Simulation summary

Al5 As3 In1 P3 [#156], under biaxial strain of -3% in the (0001) plane, other dimensions fixed | GFN1-xTB (tight binding) | lowest zone-center optical phonon frequency (negative if imaginary) -29.03 1/cm
C1 Ge4 Pb1 [#156] | HSEsol | lowest zone-center optical phonon frequency (negative if imaginary) 30.93 1/cm